At the r2SCAN on r2SCAN+rVV10 geometries level, V_O at the 180° (010) domain wall in orthorhombic Pca2_1 Hf₀.₅Zr₀.₅O₂ (wall retaining the tetragonal pattern and polar-layer alignment, layer-by-layer cation order along [001], q = 0, defect at reduced coordinates (0.25, 0.75, 0.25) of the nonpolar parent structure, 3-fold oxygen site, 53 Å² of wall per defect) (remark: not checked against measurements) shows a defect–wall interaction energy, with attraction counted as positive of 0.072 eV and a magnitude of the defect energy difference between the two domains of 0.026 eV. At the PBEsol on r2SCAN+rVV10 geometries level, La substituting for Hf at a (011)-oriented head-to-tail 90° domain wall in ferroelectric orthorhombic Hf₀.₅Zr₀.₅O₂ (Pca21) (a twin that exchanges b and c, by the operation (a,c,b), cations ordered in planes that alternate along a, charge -1, defect at (0, 0, 0) of the non-polar parent's cell, one defect per 75 Å² of wall) (remark: not checked against measurements; the periodic cell distorts the wall's potential step; the wall slides freely from some places; uncorrected for its images' field, which can attract the wall) shows a defect–wall interaction energy, with attraction counted as positive of 0.169 eV.